First-principles data

| Formula | System | Functional | Remark | d(F–Ir_surf) [angstrom] | Height along the surface normal, measured from the adsorbate-free slab's topmost heavy atom [angstrom] |
|---|---|---|---|---|---|
| bare Ir(111) slab | F atom (bonded to Ir of the surface; one of 2 alike) of reacted F2 (split into 2 × F (on Ir)), areal coverage of 0.98 per square nanometer | r2SCAN+rVV10 | other products may be lower | 1.93 | 2.0 |